Calculated properties

[MACE-MPA-0 (machine-learned potential)] GdEuO2 (R3m): bulk modulus = 75 GPa
[PET-MAD-S 1.6 (machine-learned potential)] KRb₂Bi (F4̄3m, no. 216): bulk modulus = 12 GPa
[PET-OMAD-S (machine-learned potential)] Ta5WC6 (Cmmm): bulk modulus = 316 GPa
[PET-OMAD-S (machine-learned potential)] MgAl₂TiN₄ (P6̄m2, no. 187): bulk modulus = 187 GPa
[PBEsol] Al₃GaN₂P₂ (P3m1, no. 156): bulk modulus = 113 GPa
[PBEsol] In₂Al₂AsP₂Sb (Pm, no. 6): bulk modulus = 64 GPa
[MACE-MPA-0+D3(BJ) (machine-learned potential)] Hf₃ZrO₈ (P1, no. 1): bulk modulus = 215 GPa
[PBEsol] PtPd₂Bi₃ (R3̄c, no. 167): bulk modulus = 112 GPa
[LDA] MoGeSi (I4mm, no. 107): bulk modulus = 204 GPa
[PET-OMat-S (machine-learned potential)] GeCSi₁₀ (Cm, no. 8): bulk modulus = 90 GPa
[r2SCAN] CdHgTe2 (Cm): bulk modulus = 40 GPa
[Stillinger-Weber (force field)] Cd₄STe₂Se (Pmm2, no. 25): bulk modulus = 48 GPa
[PBE] CdZnNb₂O₇ (C2, no. 5): bulk modulus = 77 GPa
[rigid-ion Morse (force field)] Ba₂SrZrSn₂O₉ (P3m1, no. 156): bulk modulus = 162 GPa
[PBE] Al₂AsSb (Cm, no. 8): bulk modulus = 56 GPa
[MACE-MPA-0 (machine-learned potential)] W₃GeSi₅ (Fmm2, no. 42): bulk modulus = 288 GPa
[SevenNet-0 (machine-learned potential)] CoCu₅S₈ (R3̄m, no. 166): bulk modulus = 105 GPa
[MACE-MPA-0+D3(BJ) (machine-learned potential)] ZnCd₃Se₄ (I4̄2m, no. 121) (remark: doubtful: it relaxed to a cell whose proportions differ from the given one's by over 8%): bulk modulus = 21 GPa
[PBEsol] NiAg₂Al₅ (Pmm2, no. 25): bulk modulus = 106 GPa
[PBEsol] Cd₂SiGeAs₄ (I4̄, no. 82): bulk modulus = 64 GPa
[PBEsol] RhCu₂Ag (P2/m, no. 10): bulk modulus = 179 GPa
[PBEsol] SiGeC₂ (P4̄m2, no. 115): bulk modulus = 204 GPa
[PET-MAD-S 1.6 (machine-learned potential)] CuAl₅ (Cmmm, no. 65): bulk modulus = 98 GPa
[EAM (force field)] Al3Co (Pm-3m): bulk modulus = 101 GPa
[PBE] IrCuAl₄ (I422, no. 97): bulk modulus = 128 GPa
[PBEsol] FeTeO₄F (C2/c, no. 15) (remark: not the ground state): bulk modulus = 42 GPa
[PBE] WMoGe2Si2 (P4mm): bulk modulus = 189 GPa
[PET-MAD-S 1.6 (machine-learned potential)] In₃GaN₄ (P4̄3m, no. 215): bulk modulus = 149 GPa
[PET-OMat-S (machine-learned potential)] GaScAl₂N₄ (Pm, no. 6): bulk modulus = 167 GPa
[SevenNet-0 (machine-learned potential)] BaSrZr2O6 (Fm-3m): bulk modulus = 155 GPa
[PBEsol] MgHgSeTe (R3m, no. 160): bulk modulus = 43 GPa
[PBE] K₂NiO₂ (I4/mmm, no. 139): bulk modulus = 28 GPa